DFT results

Crystal; Space group; Case; Theory; Remark; Result
Al vacancy on Al-terminated L12 Al3Zr(110); -; unreconstructed, termination with the lowest surface energy; DFT (r2SCAN); not checked against measurements; effective formation energy (against the bulk, stoichiometric crystal at 300 °C) 0.38 eV
Hf2Si; I4/mcm; Hf-Si divacancy; RPBE; the same calculation in r2SCAN missed its lab check on diffusion in compounds; effective formation energy (stoichiometric crystal at 300 °C) 5.57 eV
cubic rhodium monosilicide; P2_13; Va_Rh defect; DFT (PBEsol); the same calculation in r2SCAN missed its lab check on diffusion in compounds; effective formation energy (stoichiometric crystal at 300 °C) 1.32 eV